{"formula": "Pt2Ni3", "sg": "C2/m", "case": "(100) surface, 7.5 Å film", "xc": "PBE", "net magnetic moment [μB per atom]": 0.61}
{"formula": "β-Co", "xc": "PBEsol", "net magnetic moment [μB per atom]": 1.65, "experiment": "saturation moment per atom = 1.74 μB (fcc, saturation magnetization)"}
{"formula": "ZnMnSe2", "sg": "P3m1", "xc": "PBEsol", "net magnetic moment [μB per atom]": 1.25}
{"formula": "NiAs-type CrSb (11-20) surface", "case": "film 6.0 angstroms in thickness", "xc": "PBE", "net magnetic moment [μB per atom]": 1.53}
{"formula": "LaMnSi2", "sg": "Cmcm", "case": "(001) surface, 4.0 Å film", "xc": "RPBE", "net magnetic moment [μB per atom]": 0.92}
{"formula": "NiCoBaAs2", "sg": "I-4m2", "xc": "LDA", "net magnetic moment [μB per atom]": 0.11}
{"formula": "Fe2Si (10-10) surface", "sg": "P-3m1", "case": "film 10.2 angstroms in thickness", "xc": "PBE", "net magnetic moment [μB per atom]": 1.02}
{"formula": "FeMnCl4", "sg": "C2/m", "case": "free-standing 2D crystal, thickness of 2 layers", "xc": "PBE", "net magnetic moment [μB per atom]": 1.50}